First-principles data

1. Nd3Lu3CrSbTe in P-6: PBEsol (remark: 4f moments left out) net magnetic moment 0.00 μB/atom
2. Ni2PdSnO5 in Pmm2: r²SCAN+U+rVV10 net magnetic moment 0.00 μB/atom
3. AlMoPO7 in P21/c: r²SCAN+rVV10 net magnetic moment 0.00 μB/atom
4. RbBaHgSb in P4/nmm: r2SCAN net magnetic moment 0.00 μB/atom
5. ZrAg4As3 in Cm: r²SCAN+rVV10 net magnetic moment 0.00 μB/atom
6. Ni3VO5 in P-1: r²SCAN+U net magnetic moment 0.33 μB/atom
7. Al7C in P3: r2SCAN net magnetic moment 0.00 μB/atom
8. BiSc2AlTe5 in Pm: r²SCAN+rVV10 net magnetic moment 0.00 μB/atom
9. SrCaMoTe4 in P-1: r2SCAN (remark: the magnetic order is undecided) net magnetic moment 0.05 μB/atom
10. Ag2MgO2 in P-1: r2SCAN net magnetic moment 0.00 μB/atom
11. Cu2VS2 in P-3m1: r²SCAN+rVV10 net magnetic moment 0.00 μB/atom
12. PtSi2O6 in P-3: r2SCAN net magnetic moment 0.00 μB/atom
13. CaLa3Mg5 in P63/mmc: r2SCAN (remark: the magnetic order is undecided) net magnetic moment 0.15 μB/atom
14. Y4ZrSi in Cmcm: r2SCAN (remark: the magnetic order is undecided) net magnetic moment 0.19 μB/atom
15. Ag2AlIO6 in Fm-3m: r²SCAN+rVV10 net magnetic moment 0.00 μB/atom
16. BaSnVN3 in P21/c: r2SCAN net magnetic moment 0.00 μB/atom
17. Zn2AlAsO6 in R3: r²SCAN+rVV10 net magnetic moment 0.00 μB/atom
18. Fe3CrC2O4F12 in Cm: r²SCAN+rVV10 net magnetic moment 0.09 μB/atom
19. SrScO in P4/nmm: r2SCAN (remark: the magnetic order is undecided) net magnetic moment 0.04 μB/atom
20. Ba2HfReN5 in Pbcn: r2SCAN net magnetic moment 0.00 μB/atom
21. Ti2Fe3IrSi2 in I-42d: r2SCAN net magnetic moment 0.00 μB/atom
22. MgBe3O4 in Cmc21: HSE06 net magnetic moment 0.00 μB/atom
23. Na2BaMgI6 in Pc: r2SCAN net magnetic moment 0.00 μB/atom
24. Ba2RuO6 in Imm2: r2SCAN (remark: the magnetic order is undecided) net magnetic moment 0.22 μB/atom